Simulation summary

silver metaborate (AgBO2) (I-42d, no. 122)
functional: r²SCAN
me*: 0.48 mₑ

Cs2RbIrH6 (Fm-3m, no. 225)
functional: PBEsol
me*: 0.74 mₑ